Calculated properties

At the CCSD(T)//ωB97X-D3(BJ) level, the gas-phase dissociative ionization e⁻ + nacnac → CH3NC(CH3)CHC(CH3)N + CH3⁺ + 2 e⁻ (parent molecule: the neutral radical of the N,N'-dimethyl-2,4-pentanediiminato ligand) (remark: not checked against measurements) shows a thermochemical threshold energy at 0 K of 12.81 eV.
At the PBE0-D3(BJ)//ωB97X-D3(BJ) level, the gas-phase dissociative ionization e⁻ + Pd(OH)(dmap) → Pd(OH) + dmap⁺ (rearranged) + 2 e⁻ (dmap: 1-dimethylamino-2-propoxo) (remark: not checked against measurements) shows a thermochemical threshold energy at 0 K of 7.40 eV.
At the CCSD(T)//ωB97X-D3(BJ) level, the gas-phase ion-pair formation e⁻ + InMe2(dmp) → InMe(dmp)⁺ + CH3⁻ + e⁻ (dmp: 3-dimethylaminopropyl) (remark: not checked against measurements) shows a thermochemical threshold energy at 0 K of 7.69 eV.
According to CCSD(T)//ωB97X-D3(BJ), dissociative electron capture by WCl5(NH2) in the gas phase giving WCl5 + NH2⁻ (remark: not checked against measurements; some of this molecule's thresholds have a large triples correction) has a thermochemical threshold energy at 0 K of 1.63 eV.
According to PBE0-D3(BJ)//ωB97X-D3(BJ), the gas-phase dissociative electron attachment e⁻ + Zr(SiMe3)(OMe)3 → Zr(OMe)3⁻ + SiMe3 (remark: not checked against measurements) has a thermochemical threshold energy at 0 K of 2.25 eV.
At the ωB97M-V//ωB97X-D3(BJ) level, the gas-phase dissociative electron attachment e⁻ + Si(OMe)3(acac) → Si(OMe)3 + acac⁻ (acac: acetylacetonato) (remark: not checked against measurements) shows a thermochemical threshold energy at 0 K of 1.78 eV.
At the CCSD(T)//ωB97X-D3(BJ) level, Cl⁺ fragment ion production via e⁻ + HfCl4(C2H4) → HfCl3(C2H4) + Cl⁺ + 2e⁻ in the gas phase (remark: not checked against measurements) shows a thermochemical threshold energy at 0 K of 17.11 eV.
At the B2GP-PLYP-D3(BJ)//ωB97X-D3(BJ) level, the gas-phase dissociative ionization e⁻ + ScH(tBu)2 → ScH(tBu) + tBu⁺ + 2 e⁻ (remark: not checked against measurements) shows a thermochemical threshold energy at 0 K of 9.37 eV.
According to CCSD(T)//ωB97X-D3(BJ), the gas-phase dissociative electron attachment e⁻ + AcOnBu → nBu⁻ + OAc (parent molecule: butyl acetate) (remark: not checked against measurements) has a thermochemical threshold energy at 0 K of 3.84 eV.
At the ωB97M-V//ωB97X-D3(BJ) level, the gas-phase ion-pair formation e⁻ + TiEt4 → TiEt3⁺ (rearranged) + C2H5⁻ + e⁻ (remark: not checked against measurements) shows a thermochemical threshold energy at 0 K of 8.24 eV.
At the r2SCAN-D4//ωB97X-D3(BJ) level, the gas-phase dissociative ionization e⁻ + Co(NMe2) → Co + NMe2⁺ (rearranged) + 2 e⁻ (remark: not checked against measurements; a ground state's spin is unsure) shows a thermochemical threshold energy at 0 K of 8.27 eV.
At the ωB97M-V//ωB97X-D3(BJ) level, the gas-phase dissociative ionization e⁻ + Y(NEtMe)2(OH) → Y(NEtMe)2⁺ (rearranged) + OH + 2 e⁻ (remark: not checked against measurements) shows a thermochemical threshold energy at 0 K of 10.26 eV.
At the PBE0-D3(BJ)//ωB97X-D3(BJ) level, the gas-phase dissociative ionization e⁻ + Al(OH)(Me-amd)2 → Al(OH)(Me-amd) + Me-amd⁺ (rearranged) + 2 e⁻ (Me-amd: N,N'-dimethylacetamidinato) (remark: not checked against measurements) shows a thermochemical threshold energy at 0 K of 12.76 eV.
According to ωB97M-V//ωB97X-D3(BJ), the gas-phase ion-pair formation e⁻ + GeCl(NMe2) → GeCl⁻ + NMe2⁺ (rearranged) + e⁻ (remark: not checked against measurements) has a thermochemical threshold energy at 0 K of 7.81 eV.
According to CCSD(T)//ωB97X-D3(BJ), the gas-phase ion-pair formation e⁻ + MnCp(OH) → MnCp⁺ + OH⁻ + e⁻ (remark: not checked against measurements) has a thermochemical threshold energy at 0 K of 9.24 eV.
At the PBE0-D3(BJ)//ωB97X-D3(BJ) level, the gas-phase dissociative ionization e⁻ + BMe2(hfac) → BMe2 + hfac⁺ (rearranged) + 2 e⁻ (hfac: hexafluoroacetylacetonato) (remark: not checked against measurements) shows a thermochemical threshold energy at 0 K of 15.56 eV.
At the B2GP-PLYP-D3(BJ)//ωB97X-D3(BJ) level, the electron-induced dipolar dissociation of gaseous LaCl2(NiPr2) into Cl⁻ and LaCl(NiPr2)⁺ (remark: not checked against measurements) shows a thermochemical threshold energy at 0 K of 6.73 eV.
At the ωB97M-V//ωB97X-D3(BJ) level, the gas-phase ion-pair formation e⁻ + Sc(OH)(OiPr)2 → Sc(OH)(OiPr)⁺ + OiPr⁻ + e⁻ (remark: not checked against measurements) shows a thermochemical threshold energy at 0 K of 8.94 eV.
At the r2SCAN-D4//ωB97X-D3(BJ) level, the gas-phase dissociative electron attachment e⁻ + SeH(NEt2) → SeH + NEt2⁻ (remark: not checked against measurements) shows a thermochemical threshold energy at 0 K of 1.19 eV.
According to ωB97M-V//ωB97X-D3(BJ), the gas-phase dissociative electron attachment e⁻ + PtF(acac) → Pt(acac) + F⁻ (acac: acetylacetonato) (remark: not checked against measurements) has a thermochemical threshold energy at 0 K of 1.08 eV.
At the B2GP-PLYP-D3(BJ)//ωB97X-D3(BJ) level, the gas-phase ion-pair formation e⁻ + SnH(NMe2) → SnH⁻ + NMe2⁺ (rearranged) + e⁻ (remark: not checked against measurements) shows a thermochemical threshold energy at 0 K of 7.43 eV.
According to ωB97M-V//ωB97X-D3(BJ), the gas-phase dissociative electron attachment e⁻ + MnCp(CO)(CNMe) → Mn(CO)(CNMe)⁻ + Cp (CNMe: methyl isocyanide) (remark: not checked against measurements; a ground state's spin is unsure; spin-contaminated) has a thermochemical threshold energy at 0 K of 2.89 eV.
According to B2GP-PLYP-D3(BJ)//ωB97X-D3(BJ), the gas-phase dissociative electron attachment e⁻ + CoCl2(NCMe) → CoCl(NCMe)⁻ (rearranged) + Cl (NCMe: acetonitrile) (remark: not checked against measurements) has a thermochemical threshold energy at 0 K of 2.32 eV.
According to B2GP-PLYP-D3(BJ)//ωB97X-D3(BJ), gas-phase electron-impact loss of the hmds ligand as a rearranged cation from TeH(hmds), leaving neutral TeH with 2 e⁻ in the final state (hmds: bis(trimethylsilyl)amido) (remark: not checked against measurements) has a thermochemical threshold energy at 0 K of 7.94 eV.
At the CCSD(T)//ωB97X-D3(BJ) level, the gas-phase dissociative ionization e⁻ + AlMe2(dmp) → AlMe2 + dmp⁺ (rearranged) + 2 e⁻ (dmp: 3-dimethylaminopropyl) (remark: not checked against measurements) shows a thermochemical threshold energy at 0 K of 9.39 eV.
According to B2GP-PLYP-D3(BJ)//ωB97X-D3(BJ), the gas-phase dissociative ionization e⁻ + NbCl5(py) → NbCl4(py) + Cl⁺ + 2 e⁻ (py: pyridine) (remark: not checked against measurements) has a thermochemical threshold energy at 0 K of 15.98 eV.
At the B2GP-PLYP-D3(BJ)//ωB97X-D3(BJ) level, the gas-phase dissociative electron attachment e⁻ + PH(NEt2)2 → P(NEt2)2 + H⁻ (remark: not checked against measurements) shows a thermochemical threshold energy at 0 K of 2.59 eV.
At the PBE0-D3(BJ)//ωB97X-D3(BJ) level, the gas-phase ion-pair formation e⁻ + Mn(NH2)(CO)3 → Mn(NH2)(CO)2⁻ + CO⁺ + e⁻ (remark: not checked against measurements; the double hybrid and the other functionals disagree; a ground state's spin is unsure) shows a thermochemical threshold energy at 0 K of 13.75 eV.
At the CCSD(T)//ωB97X-D3(BJ) level, the gas-phase dissociative ionization e⁻ + ZnCpCl → ZnCp + Cl⁺ + 2 e⁻ (remark: not checked against measurements) shows a thermochemical threshold energy at 0 K of 17.31 eV.
According to CCSD(T)//ωB97X-D3(BJ), the gas-phase dissociative ionization e⁻ + WCp(NO) → W(NO)⁺ + Cp + 2 e⁻ (remark: not checked against measurements; some of this molecule's thresholds have a large triples correction; a ground state's spin is unsure) has a thermochemical threshold energy at 0 K of 12.39 eV.
At the B2GP-PLYP-D3(BJ)//ωB97X-D3(BJ) level, the gas-phase dissociative ionization e⁻ + TaO(OH)(OtBu)2 → TaO(OH)(OtBu) + OtBu⁺ (rearranged) + 2 e⁻ (remark: not checked against measurements) shows a thermochemical threshold energy at 0 K of 11.15 eV.
According to r2SCAN-D4//ωB97X-D3(BJ), the gas-phase ion-pair formation e⁻ + IrCp(vtms)(CO) → IrCp(vtms)⁻ (rearranged) + CO⁺ + e⁻ (vtms: vinyltrimethylsilane) (remark: not checked against measurements) has a thermochemical threshold energy at 0 K of 15.44 eV.